Computed values

At the DFT-r2SCAN level, GaV4C3 (P6_3/mmc) shows a T_c using a Morel–Anderson pseudopotential μ* of 0.10 of 0.00 K and a T_c using a Morel–Anderson pseudopotential μ* of 0.16 of 0.00 K.
According to DFT-r2SCAN, GaInSiF6 (P3m1) has a frequency of the most intense Raman mode of 54 cm^-1, a Raman peak area percent (strongest line) of 38, an absolute Raman efficiency of the dominant peak of 50 ×10⁻⁹ per cm per sr, a spectrally integrated Raman efficiency (all bands) of 130 ×10⁻⁹ per cm per sr and an average electronic permittivity ε_el of 2.86.
At the r²SCAN+rVV10 level, MnCsP (P4/nmm) shows a max. phonon frequency of 319 cm^-1, a first moment of the normalized phonon density of states of 159 cm^-1, a T_D derived from the average phonon frequency of 305 K, a largest frequency gap in the phonon band structure of 65 cm^-1, a zero-point vibrational energy (ZPVE) of 29.6 meV per atom and a heat capacity per unit mass at constant volume and 298 K of 0.322 J/g·K.
At the DFT-r2SCAN level, SmOF (R-3m) shows an average on-site force constant of Sm of 234 N/m, an average on-site force constant of O of 176 N/m and an average on-site force constant of F of 92 N/m.
At the HSE06+SOC level, CdCu2GeTe2Se2 (C2) shows a ratio of electrical conductivity to relaxation time at 600 K without doping of 0.0031 ×10¹⁸ per Ω m s and a ratio of electrical conductivity to relaxation time at 900 K without doping of 0.059 ×10¹⁸ per Ω m s.
At the DFT-r2SCAN level, Be2CaN2 (I4/mcm) (T = 300 K) shows an a-axis phonon thermal conductivity κ_ph of 19 W m-1 K-1, a κ_L along b of 19 W m-1 K-1 and a c-axis lattice thermal conductivity of 7.8 W m-1 K-1.
At the r²SCAN+rVV10 and r²SCAN level, CdHgS2 (R3m) shows an average electronic permittivity ε_el of 7.61.
According to DFT-r2SCAN, W3MoSe4S4 (P-6m2) has a powder d_eff of 11.8 pm/V, a maximum SHG coefficient d for parallel pump and harmonic polarizations of 17.1 pm/V and a Miller coefficient of 0.010 pm/V.